First-principles data

| formula | symmetry | case | theory | remark | vertical PL energy, valence band hole captured by the defect at q = -2 [eV] |
|---|---|---|---|---|---|
| monoclinic hafnium dioxide | P2_1/c | defect pair of an indium-on-hafnium substitution and an oxygen-site vacancy (InHf–VO), 3-coordinate O site, mean O–Hf bond length 2.08 Å, spin-only moments 0 μB (charge -1) and 1 μB (charge -2) | HISS | the host also self-traps holes; such values missed their lab check | 5.27 |